At the DFT-PBEsol level, monoclinic Cs4PdNiAs4 (cesium palladium nickel arsenide) (space group C2/m) shows a mean atomic volume of 32 Å³/atom.

According to DFT-PBEsol, trigonal SnSi2Ge3 (space group P3m1) (+0.8% [1-100] uniaxial strain) has a lattice constant a of 4.076 Å, a unit-cell parameter c of 9.971 Å, a theoretical density of 4.571 g/cm³, a mean nearest-neighbour distance of 2.454 Å, a min. Ge–1NN distance of 2.392 Å and a longest Ge–neighbour distance in the first coordination sphere of 2.561 Å.